At the harmonic transition-state theory on RPBE//rev-vdW-DF2 level, the adsorbate reaction HCl* + O* ⟶ OH* + Cl* on the (100) surface of rhodium (remark: no saddle, as the path falls straight to the products; a reactant or product has no intact minimum) shows a log10 of the reverse rate constant in s⁻¹ at 300 °C, per site at unit coverages of 0.6.
At the harmonic transition-state theory on RPBE//rev-vdW-DF2 level, the reaction Ru(cyclo[CH2CHCHCHCHCH])(C6H6)* → Ru(C6H6)* + cyclo[CH2CHCHCHCHCH]* on Al/Ru-terminated RuAl(110) shows a log10 of the reverse rate constant in s⁻¹ at 300 °C, per site at unit coverages of -3.8.
At the harmonic transition-state theory on r2SCAN+rVV10//rev-vdW-DF2 level, the reaction Ru(C2H5)Cp(CO)2* + O* → Ru(C2H5)Cp(CO)* + CO2* on Ru(10-11) (remark: the same calculation in rev-vdW-DF2 missed its lab check on barriers; a bond is so stretched that an adsorbate may be little more than its pieces; the saddle is only one stage's, and another may be higher; the barrier may be far too high, as the path may not begin at the reactant's lowest pose; DFT didn't follow the whole path) shows a log10 of the reverse rate constant in s⁻¹ at 300 °C, per site at unit coverages of -4.7.
According to harmonic transition-state theory on r2SCAN+rVV10//rev-vdW-DF2, the fragmentation of surface-bound Ir(cyclo[C(CH2CH2)CHCHCHCH])(cod) into Ir(cod) and cyclo[C(CH2CH2)CHCHCHCH] adsorbates on iridium (100) (cod: 1,5-cyclooctadiene) (remark: the same calculation in rev-vdW-DF2 missed its lab check on barriers; close to its periodic image, so may depend on the cell's size; the barrier may be far too high, as the path may not begin at the reactant's lowest pose; no saddle, as the path falls straight to the products) has a log10 of the reverse rate constant in s⁻¹ at 300 °C, per site at unit coverages of -2.5.
At the harmonic transition-state theory on r2SCAN+rVV10//rev-vdW-DF2 level, the dissociation of adsorbed CH3OH into adsorbed CH2OH and H on Cl-precovered Mo(110) (5.3 Cl atoms per nm²) (slab cell with a surface area of 1.12 nm²) (remark: the same calculation in rev-vdW-DF2 missed its lab check on clean surfaces' barriers; the layer rearranges into a higher form than its reference, and a lower one may exist; the barrier may be too high, as the path starts above the reactants' lowest state) shows a log10 of the reverse rate constant in s⁻¹ at 300 °C, per site at unit coverages of 4.2.